r2SCAN with the gap of HSE06, with independent particles predicts that Mg2PdO4 (space group Cmmm) has an imaginary part of the film's refractive index at 193 nm of 1.84 and a film refractive index at 193 nm of 1.72.
r2SCAN with the gap of HSE06, with independent particles gives NaGeN (space group P6₃mc) an imaginary part of the film's refractive index at 193 nm of 1.74 and a film refractive index at 193 nm of 2.45.
r2SCAN, with independent particles predicts that Ta₂Mn₃Si (space group P6₃/mmc) has an imaginary part of the film's refractive index at 193 nm of 2.31, a film refractive index at 193 nm of 1.72 and a thickness for OD 3 at 193 nm of 46 nm.
r2SCAN with the gap of HSE06, with independent particles predicts that Cd₂ZnI₆ (space group P2₁/c) has an imaginary part of the film's refractive index at 193 nm of 1.22 and a film refractive index at 193 nm of 2.57.
r2SCAN+rVV10 with the gap of HSE06, with independent particles predicts that Ba₂OSe (space group P3₁21) has an imaginary part of the film's refractive index at 193 nm of 1.36 and a film refractive index at 193 nm of 2.03.
r2SCAN with the gap of HSE06, with independent particles gives ScGaTi2NbSbO12 (space group Cm) an imaginary part of the film's refractive index at 193 nm of 1.23 and a film refractive index at 193 nm of 2.21.
r2SCAN, with independent particles predicts that SrThOs₄Si₄ (space group P4/mmm) has an imaginary part of the film's refractive index at 193 nm of 2.02, a film refractive index at 193 nm of 1.90 and a thickness for OD 3 at 193 nm of 53 nm.
r2SCAN+U, with independent particles predicts that BiCu₂O₄ (space group Imma) has an imaginary part of the film's refractive index at 193 nm of 0.78 and a film refractive index at 193 nm of 2.11.
r2SCAN+rVV10 with the gap of HSE06, with independent particles predicts that BaBi₂O₄ (space group C2/m) has an imaginary part of the film's refractive index at 193 nm of 1.18 and a film refractive index at 193 nm of 2.22.
r2SCAN, with independent particles predicts that SrOs₂B₂ (space group Fddd) has an imaginary part of the film's refractive index at 193 nm of 1.72, a film refractive index at 193 nm of 1.96 and a thickness for OD 3 at 193 nm of 61 nm.
r2SCAN with the gap of HSE06, with independent particles predicts that strontium zinc oxysulfide (space group R3m) has an imaginary part of the film's refractive index at 193 nm of 1.12 and a film refractive index at 193 nm of 2.72.
r2SCAN+rVV10, with independent particles gives Ta₅Se₈ (space group C2/m) an imaginary part of the film's refractive index at 193 nm of 2.03, a film refractive index at 193 nm of 2.25 and a thickness for OD 3 at 193 nm of 51 nm.